| formula | space group | system | method | remark | calculated widest gap near the Fermi level [eV] | calculated gap between filled and empty levels [eV] | experimental value |
|---|---|---|---|---|---|---|---|
| Sr2CaO3 | P-3m1 | -2.4% biaxial strain in the (0001) plane ({111} of the parent cubic lattice) | r²SCAN0 | - | 5.891 | 5.891 | - |
| zinc-blende AlAs | F-43m | neutral Al vacancy defect, 32-atom simulation cell | r2SCAN meta-GGA | doubtful: the moment doesn't fit the electron count, so bands are partly filled on this k-mesh | 1.266 | 0.000 | undoped AlAs (F-43m): band gap = 2.16 eV (approximate) |
| ScInAlN3 | P3m1 | neutral In vacancy defect, 24-atom simulation cell | LDA (VWN) | - | 1.709 | 0.000 | - |
| AlGa3Sb4 | P-43m | Ge substituting for Sb, 25% Ge | PBE+D3(BJ) | - | 0.364 | 0.000 | - |